At the r2SCAN+SOC level, the (100) surface plane of Pd-Zn compound PdZn3 in I4/mmm, no. 139 (9.2 Å slab) shows a density of states N(E) averaged over approximately E_F ± 0.2 eV of 0.307 states/eV per atom.